First-principles data

compound & space group & system & method & density of states within about 0.2 eV of the Fermi level [states/eV per atom] \\
\hline
LaPdAuSn2 & P4/nmm & - & DFT (r2SCAN) & 0.387 \\
Ti3Ir & Fm-3m & (110) surface plane, 6.6 Å film & rev-vdW-DF2 & 1.513 \\